First-principles data

| compound | symmetry | method | bulk modulus [GPa] |
|---|---|---|---|
| LaZr2Ge | Cmcm | MACE-MPA-0 (machine-learned potential) | 60 |
| HfV3SiC2 | Cmcm | DFT-PBEsol | 220 |
| Ta2Mo5 | R-3m | EAM (force field) | 242 |
| La4Zr3TiBi2Sb2 | C2 | PET-OMat-S (machine-learned potential) | 66 |